{"compound": "amorphous indium gallium zinc oxide with an atomic ratio of In:Ga:Zn = 5:1:6", "system": "In atom (bonded to 4 O and 1 H; to 5 O without the defect; 1.89 Å from the defect) at an O vacancy holding one H (charge +1; as H on metal; the missing O was bonded to 1 In, 1 Ga and 1 Zn; nearest metals Ga at 1.8 Å, In at 2.0 Å, Zn at 2.8 Å, In at 3.4 Å and Zn at 3.7 Å)", "method": "HSE06 on r2SCAN geometries", "remark": "such values missed their lab check, which had only other elements; a learned potential made the glass", "C_Q (e²qQ/h) of ¹¹⁵In [MHz]": -264}
{"compound": "amorphous indium gallium zinc oxide with an atomic ratio of In:Ga:Zn = 10:1:1", "system": "In atom (bonded to 5 O; 3.27 Å from the defect) at interstitial H (charge -1; as H on metal; nearest metals In at 2.0 Å, In at 2.0 Å, In at 2.5 Å, In at 3.0 Å and Zn at 3.1 Å)", "method": "HSE06 on r2SCAN geometries", "remark": "such values missed their lab check, which had only other elements; a learned potential made the glass; usually not the lowest form at this charge; the sign means little, as η is near 1", "C_Q (e²qQ/h) of ¹¹⁵In [MHz]": 221}
{"compound": "amorphous indium gallium zinc oxide with an atomic ratio of In:Ga:Zn = 2:1:2", "system": "In atom (neighbours O at 2.01, 2.06, 2.16 and 2.22 Å; nearest metal Zn at 3.02 Å; 2.54 Å from the defect) at an O vacancy (charge +2; the missing O was bonded to 3 In; nearest metals In at 2.5 Å, In at 2.5 Å, In at 2.5 Å, In at 3.3 Å and Zn at 3.4 Å)", "method": "r²SCAN", "remark": "such values missed their lab check, which had only other elements; a learned potential made the glass; includes a lasting rearrangement of the glass", "C_Q (e²qQ/h) of ¹¹⁵In [MHz]": 635, "electric-field-gradient (EFG) asymmetry η": 0.59}
{"compound": "a-InGaZnO4 (cooling rate 3 K/ps)", "system": "In atom (bonded to 5 O; to 6 O without the defect; 3.52 Å from the defect) at an O vacancy holding one H (charge -1; as H on metal; the missing O was bonded to 2 In and 1 Ga; nearest metals Ga at 1.7 Å, In at 1.8 Å, In at 2.2 Å, Ga at 3.3 Å and Zn at 3.5 Å)", "method": "LAK on r2SCAN geometries", "remark": "such values missed their lab check, which had only other elements; a learned potential made the glass; it may ionize in a larger cell; metals trap two of the electrons, and in HSE06 such forms are almost never as stable as charge +1", "C_Q (e²qQ/h) of ¹¹⁵In [MHz]": 199}
{"compound": "amorphous In-Ga-Zn oxide (In:Ga:Zn = 2:1:1)", "system": "In atom (bonded to 4 O; 2.60 Å from the defect) at interstitial H (charge +1; as a hydroxyl; nearest metals In at 2.6 Å, In at 2.8 Å, In at 2.8 Å, In at 3.0 Å and Ga at 3.1 Å)", "method": "r²SCAN", "remark": "such values missed their lab check, which had only other elements; a learned potential made the glass", "C_Q (e²qQ/h) of ¹¹⁵In [MHz]": 186, "electric-field-gradient (EFG) asymmetry η": 0.87}
{"compound": "In2O3 in the amorphous state", "system": "In atom (bonded to 5 O at 2.02 to 2.29 Å), quenched structure 3, no defects", "method": "HSE06 on r2SCAN geometries", "remark": "such values missed their lab check, which had only other elements; a learned potential made the glass", "C_Q (e²qQ/h) of ¹¹⁵In [MHz]": 323}
{"compound": "amorphous indium zinc oxide with an atomic In:Zn ratio of 1:1", "system": "In atom (bonded to 5 O; 2.51 Å from the defect) at interstitial H (charge +1; as a hydroxyl; nearest metals Zn at 2.4 Å, In at 2.5 Å, Zn at 2.6 Å, In at 2.7 Å and Zn at 2.7 Å)", "method": "HSE06 on r2SCAN geometries", "remark": "such values missed their lab check, which had only other elements; a learned potential made the glass; includes a lasting rearrangement of the glass", "C_Q (e²qQ/h) of ¹¹⁵In [MHz]": -160}
{"compound": "amorphous In-Ga-Zn oxide (In:Ga:Zn = 3:1:1)", "system": "In atom (with a share of the trapped electrons; neighbours O at 2.15, 2.19, 2.27 and 2.31 Å; nearest metal In at 2.78 Å; 1.77 Å from the defect) at an O vacancy holding one H (charge -1; as H on metal; the missing O was bonded to 3 In; nearest metals In at 1.8 Å, In at 2.0 Å, In at 2.5 Å, Zn at 2.6 Å and In at 3.6 Å)", "method": "r²SCAN", "remark": "such values missed their lab check, which had only other elements; a learned potential made the glass; metals trap two of the electrons, and in HSE06 such forms are almost never as stable as charge +1", "C_Q (e²qQ/h) of ¹¹⁵In [MHz]": -208, "electric-field-gradient (EFG) asymmetry η": 0.62}
{"compound": "amorphous indium gallium oxide with an atomic In:Ga ratio of 3:1", "system": "In atom (bonded to 5 O and 1 H; to 6 O without the defect; 2.03 Å from the defect) at an O vacancy holding one H (charge +1; as H on metal; the missing O was bonded to 3 In and 1 Ga; nearest metals Ga at 1.7 Å, In at 2.2 Å, In at 2.5 Å, Ga at 3.3 Å and In at 3.4 Å)", "method": "r²SCAN", "remark": "such values missed their lab check, which had only other elements; a learned potential made the glass", "C_Q (e²qQ/h) of ¹¹⁵In [MHz]": 146, "electric-field-gradient (EFG) asymmetry η": 0.63}
{"compound": "amorphous In-Zn oxide (In:Zn = 5:1)", "system": "In atom (bonded to 5 O; 3.39 Å from the defect) at an O vacancy (charge +2; the missing O was bonded to 3 In and 1 Zn; nearest metals Zn at 2.5 Å, In at 2.6 Å, In at 2.7 Å, In at 2.7 Å and In at 3.0 Å)", "method": "r²SCAN", "remark": "such values missed their lab check, which had only other elements; a learned potential made the glass", "C_Q (e²qQ/h) of ¹¹⁵In [MHz]": -248, "electric-field-gradient (EFG) asymmetry η": 0.83}
{"compound": "amorphous In-Ga-Zn oxide (In:Ga:Zn = 5:1:3)", "system": "In atom (bonded to 6 O; 3.25 Å from the defect) at an O vacancy (charge +2; the missing O was bonded to 2 In and 1 Zn; nearest metals Zn at 2.2 Å, In at 2.3 Å, In at 2.7 Å, Zn at 3.2 Å and In at 3.3 Å)", "method": "r²SCAN", "remark": "such values missed their lab check, which had only other elements; a learned potential made the glass", "C_Q (e²qQ/h) of ¹¹⁵In [MHz]": 88, "electric-field-gradient (EFG) asymmetry η": 0.75}
{"compound": "amorphous In-Zn oxide (In:Zn = 1:5)", "system": "In atom (bonded to 6 O; 2.85 Å from the defect) at an O vacancy (charge +2; the missing O was bonded to 2 In and 2 Zn; nearest metals In at 1.8 Å, Zn at 2.2 Å, Zn at 2.5 Å, In at 2.9 Å and Zn at 3.2 Å)", "method": "LAK on r2SCAN geometries", "remark": "such values missed their lab check, which had only other elements; a learned potential made the glass", "C_Q (e²qQ/h) of ¹¹⁵In [MHz]": 180}
{"compound": "amorphous indium gallium oxide with an atomic In:Ga ratio of 1:1", "system": "In atom (bonded to 6 O; 4.00 Å from the defect) at an O vacancy holding one H (charge -1; as H on metal; the missing O was bonded to 2 In and 1 Ga; nearest metals In at 1.8 Å, In at 2.1 Å, Ga at 2.1 Å, In at 3.7 Å and Ga at 3.7 Å)", "method": "r²SCAN", "remark": "such values missed their lab check, which had only other elements; a learned potential made the glass; metals trap two of the electrons, and in HSE06 such forms are almost never as stable as charge +1; the sign means little, as η is near 1", "C_Q (e²qQ/h) of ¹¹⁵In [MHz]": 143, "electric-field-gradient (EFG) asymmetry η": 0.99}
{"compound": "amorphous indium gallium oxide with an atomic In:Ga ratio of 1:2", "system": "In atom (bonded to 5 O and 1 H; to 6 O without the defect; 1.87 Å from the defect) at interstitial H (charge -1; as H on metal; nearest metals Ga at 1.8 Å, In at 1.9 Å, In at 2.7 Å, Ga at 2.9 Å and Ga at 3.4 Å)", "method": "LAK on r2SCAN geometries", "remark": "such values missed their lab check, which had only other elements; a learned potential made the glass; usually not the lowest form at this charge", "C_Q (e²qQ/h) of ¹¹⁵In [MHz]": -131}
{"compound": "amorphous indium gallium zinc oxide with an atomic ratio of In:Ga:Zn = 3:1:2", "system": "In atom (neighbours O at 2.07, 2.11, 2.11 and 2.16 Å; nearest metal Zn at 3.16 Å; 2.31 Å from the defect) at an O vacancy (charge +2; the missing O was bonded to 3 In and 1 Ga; nearest metals Ga at 2.2 Å, In at 2.3 Å, In at 2.4 Å, In at 2.5 Å and Zn at 3.2 Å)", "method": "LAK on r2SCAN geometries", "remark": "such values missed their lab check, which had only other elements; a learned potential made the glass", "C_Q (e²qQ/h) of ¹¹⁵In [MHz]": 383, "electric-field-gradient (EFG) asymmetry η": 0.64}
{"compound": "amorphous indium gallium zinc oxide with an atomic ratio of In:Ga:Zn = 3:2:1", "system": "In atom (bonded to 6 O at 2.11 to 2.34 Å), quenched structure 1, no defects", "method": "r²SCAN", "remark": "such values missed their lab check, which had only other elements; a learned potential made the glass", "C_Q (e²qQ/h) of ¹¹⁵In [MHz]": -74, "electric-field-gradient (EFG) asymmetry η": 0.84}